Calculated properties

compound & space group & system & method & remark & result \\
\hline
alpha-quartz silica & - & carbon–copper complex (C$_{O}$–Cu$_{i}$), charge +1, spin 1, about C1 symmetry, nucleus: O with 2 Si at 1.61 to 1.62 Å, 2.7 Å from the atom with the most spin & PBEsol on HSE06 geometries & the ground state is unsure & isotropic ¹⁷O hyperfine coupling a -11.1 MHz; axial ¹⁷O hyperfine coupling b (A∥ = a + 2b) -2.65 MHz; quadrupole coupling eQVzz/h of ¹⁷O -4.79 MHz; net spin on the atom (in its Voronoi cell) 0.042 electrons \\
alpha-Al2O3 & R-3c & interstitial C, charge +3, spin 1/2, about C1 symmetry, nucleus: O with 4 Al at 1.86 to 1.98 Å, 2.44 Å from the atom with the most spin & PBEsol on HSE06 geometries & a lower, rearranged state exists & isotropic ¹⁷O hyperfine coupling a -13.4 MHz; axial ¹⁷O hyperfine coupling b (A∥ = a + 2b) -7.28 MHz; quadrupole coupling eQVzz/h of ¹⁷O 2.40 MHz; net spin on the atom (in its Voronoi cell) 0.044 electrons \\
wurtzite zinc oxide & P6$_{3}$mc & nickel-for-zinc substitution (NiZn), charge +1, spin 3/2, about C3v symmetry, nucleus: O with 4 Zn at 1.96 to 1.98 Å, 4.94 Å from the atom with the most spin, mean of 3 alike & HSE & - & isotropic ¹⁷O hyperfine coupling a -0.42 MHz; axial ¹⁷O hyperfine coupling b (A∥ = a + 2b) -0.31 MHz; quadrupole coupling eQVzz/h of ¹⁷O -0.33 MHz; field-gradient asymmetry η 0.35; net spin on the atom (in its Voronoi cell) 0.004 electrons; net p spin on the atom (in its PAW sphere) 0.003 electrons \\
IGZO & P2/m & selenium-for-oxygen substitution (SeO), Ga and Zn ordered in rows, charge +3, spin 1/2, on the O site with 1 Ga and 3 In at a mean 2.15 Å, about C1 symmetry, nucleus: O with 1 Se at 1.84 Å, 1 Ga at 1.93 Å and 1 Zn at 2.11 Å, 1.84 Å from the atom with the most spin & PBEsol on HSE06 geometries & this charge is never the stable one & isotropic ¹⁷O hyperfine coupling a -1.90 MHz; axial ¹⁷O hyperfine coupling b (A∥ = a + 2b) -7.99 MHz; quadrupole coupling eQVzz/h of ¹⁷O -6.48 MHz; net spin on the atom (in its Voronoi cell) 0.044 electrons \\